DFT results

Within r²SCAN, cubic Y$_{4}$AsSe$_{3}$ in Pm-3m (remark: metallic, and in good metals electrons carry most of the heat) is found to have a bulk over shear modulus of 1.82, a longitudinal sound speed of 5.04 km/s, a transverse sound speed of 2.84 km/s, a mean sound speed of 3.16 km/s, a Debye temperature of 326 K and a minimum lattice thermal conductivity of 0.72 W/(m K). Within r²SCAN, monoclinic Ba$_{3}$Mg$_{2}$Zn$_{4}$ in C2/m (remark: metallic, and in good metals electrons carry most of the heat) is found to have a bulk over shear modulus of 2.55, a longitudinal sound speed of 3.04 km/s, a transverse sound speed of 1.54 km/s, a mean sound speed of 1.73 km/s, a Debye temperature of 164 K and a minimum lattice thermal conductivity of 0.35 W/(m K).